Calculated properties

Measurements on I1 Tl1 (Cmcm) find a formation enthalpy of -123.8 kJ/mol (298 K). Within LDA, I1 Tl1 (space group #225) is found to have a formation energy from the elements of -0.8 eV atom⁻¹.
Ge7 Si6 Sn1 (space group #160) was studied in PET-MAD-S 1.6 (machine-learned potential), where its formation energy from the elements equals 0.0 eV atom⁻¹.
Experimentally, HfN (Fm-3m) has a formation enthalpy of -88.2 kcal/mol (B1, 298 K). Within PBEsol, rock-salt HfN (space group Fm-3m) is found to have a formation energy from the elements of -1.9 eV atom⁻¹.
Within revPBE+D3(BJ), ordered GaSe₀.₅S₀.₅ (space group #187) is found to have a formation energy from the elements of -0.7 eV atom⁻¹.